Simulation summary

Calculations on Al7CoTi4 (space group Imm2, no. 44) with SevenNet-l3i5 (machine-learned potential) yield a cell volume per atom of 15.3 Å³/atom.

Calculations on TiS2 (space group P63/mmc) with r2SCAN+rVV10 (remark: doubtful: the gap is so narrow that the bands may be crossed or inverted) yield a calculated lowest direct bandgap of 0.921 eV.

Calculations on cubic strontium difluoride (under an applied pressure of 8 GPa) with PBE yield an a-axis lattice constant of 5.667 Å, a crystal density of 4.584 g/cm3, a mean nearest-neighbour distance of 2.454 Å, a shortest F nearest-neighbour distance of 2.454 Å, a distance from fluorine to the furthest atom in its first coordination sphere of 2.454 Å and a (V − V_0)/V_0 of -9.399 %. When SrF2 (cubic, Fm-3m) at ambient pressure is measured, a = 5.8 Å (300 K). When SrF2 (fluorite, Fm-3m) at ambient pressure is measured, the density is 4.24 g/cm³.

Calculations on ordered Ga1.5Al0.5NAs (space group Cm, no. 8) with PBEsol yield a crystal density of 5.186 g/cm3, a mean nearest-neighbour distance of 2.073 Å, an a-axis lattice constant of 12.20 Å, a cell parameter along the b axis of 3.569 Å, a lattice parameter c of 6.182 Å and a cell angle beta (conventional cell) of 99.76 degrees.

Calculations on ordered AlP0.5Sb0.5 (space group P4/mmm, no. 123) (under an applied pressure of 6 GPa) with r2SCAN+D3(BJ) yield an electronic density of states near the Fermi level (within about 0.2 eV) of 0.426 states/eV per atom.

Calculations on ordered Cd0.5Zn0.5SnO3 (space group R3, no. 146) ((0001) plane strained biaxially by -0.8%) with PBE yield a conduction-band effective mass of 0.17 m₀.

Calculations on LaHg2 (space group P6/mmm) (-3% biaxial strain in the (0001) plane, other dimensions held) with PET-OMat-S (machine-learned potential) (remark: without LO-TO splitting) yield a highest-frequency Γ mode without LO–TO splitting of 130 1/cm.

With PBEsol, we obtain for Mn2Nb2ScTa (space group Imm2, no. 44) a cell volume per atom of 15.9 Å³/atom.